Simulation summary

Within LDA on r2SCAN+rVV10 geometries, an unsupported (111) nanosheet comprising 10 cationic layers of orthorhombic Pca21-ZrO2 (polar axis c, bare) (remark: not checked against measurements) is found to have an energy of the crystal that it was cut from relative to the bulk monoclinic (P21/c) phase of 40.1 meV per cation and a vacuum level at the polarization's positive face minus that at its negative face of -3.02 eV.
Within HSE06 on r2SCAN+rVV10 geometries, a freestanding (111)-oriented nonpolar Pbcn HfO2 thin film with a thickness of 3 cation layers (indexed on a 4.9 × 5.7 × 5.2 Å cell, bare) (remark: not checked against measurements) is found to have an energy of the crystal that it was cut from relative to the bulk monoclinic (P21/c) phase of 65.5 meV per cation.
Within r2SCAN on r2SCAN+rVV10 geometries, a substrate-free Hf0.5Zr0.5O2 film 8 cation layers thick, cut parallel to the (112) plane of the tetragonal P42/nmc crystal (indexed on a 3.6 × 3.6 × 5.2 Å cell, Hf and Zr in alternate planes, with 3 HF taken up on each face per 37 Å² cell) (remark: not checked against measurements) is found to have an energy of the crystal that it was cut from relative to the bulk monoclinic (P21/c) phase of 114.1 meV per cation.